{"formula": "amorphous InGaZnO4 quenched at 270 K/ps", "case": "O atom (bonded to 1 In, 1 Ga and 1 Zn; 3.67 Å from the defect) at an O vacancy holding one H (charge +1; as H on metal; the missing O was bonded to 2 In and 2 Zn; nearest metals In at 1.9 Å, In at 2.4 Å, Zn at 2.8 Å, Zn at 2.8 Å and Zn at 3.0 Å)", "xc": "r2SCAN", "remark": "such values missed their lab check; a learned potential made the glass", "¹⁷O quadrupolar coupling constant C_Q [MHz]": 5.02, "electric-field-gradient (EFG) asymmetry η": 0.19}